r2SCAN meta-GGA gives ZrMgO3 in R-3, no. 148 a calculated band gap of 5.08 eV.

DFT (PBE) predicts that the (11-20) facet of AlGaInN3 in P3m1, no. 156 (thickness t = 6.6 Å) has an E_vac − E_VBM of 5.41 eV.

DFT-LDA predicts that TaMo2SnSe4S4 in P3m1 has a cell volume per atom of 19.5 Å³/atom.

DFT (PBE) predicts that Al6Cu in C2/m, no. 12 has an a-axis length of 8.948 Å, a lattice parameter b of 4.000 Å and a cell parameter along the c axis of 6.213 Å.

DFT (PBEsol) predicts that CrMo2 in I4/mmm, no. 139 has a heat of formation of 0.08 eV/atom.

HSE06@PBE predicts that the (100) facet of Ga3As2Sb in C2, no. 5 (thickness t = 6.2 Å) has a calculated minimum vertical band gap of 0.649 eV.

r2SCAN meta-GGA gives Sn_Ti (next to 1 C and 5 N) in Ti3Hf3C2N4 in Cm, no. 8 (on 1 of 9 sublattice sites) an a-axis length of 10.45 Å, a lattice parameter b of 3.152 Å, a cell parameter along the c axis of 8.939 Å, an average nearest-neighbor distance at the 6-coordinate dopant site of 2.225 Å and a volume change per atom of 1.614 %.

PBE+D3(BJ) gives neutral Si_Ge in GeSiO4 in I4_1md, no. 109 (48-atom supercell, referenced to the pure elements) a formation enthalpy of -3.12 eV.

MACE-MPA-0 (machine-learned potential) gives Al5Cu2Ag2Ni in Cm, no. 8 a bulk modulus of 103 GPa.

DFT (PBE) predicts that neutral Cs_i in Cu2CsI3 in Cmcm, no. 63 (24-atom supercell, referenced to the pure elements) has a formation enthalpy of 0.49 eV.

DFT (PBEsol) gives W3TiGe8 in Pm, no. 6 a mean nearest-neighbour (NN) distance of tungsten for a coordination number of 9 of 2.674 Å.

revPBE predicts that ZrSiC2 in R3m, no. 160 (remark: doubtful: it includes the strain energy of another functional's geometry) has a heat of formation of -0.01 eV/atom.

MACE-MPA-0 (machine-learned potential) gives AlGa4As5 in Cm, no. 8 (remark: without LO-TO splitting) a highest-frequency Γ mode without LO–TO splitting of 332 cm⁻¹.

rev-vdW-DF2 gives neutral Cu_i in PtHfSe4 in P-3m1, no. 164 (calculated in a cell of 24 atoms) (remark: doubtful) a D(E) averaged from about 0.4 eV below to about 0.4 eV above EF of 0.188 states/eV per atom.

PBE+D3(BJ) gives the (0001) surface of hexagonal Na3Sb in P63/mmc (14.3 Å film) (remark: doubtful: it includes the strain energy of another functional's geometry) a γ_surf of 0.41 J/m^2.

DFT (PBE) predicts that a (001)-cut slab of TaSi2 (ca. 9 Å thick) has a D(E) averaged from about 0.2 eV below to about 0.2 eV above EF of 0.800 states/eV per atom.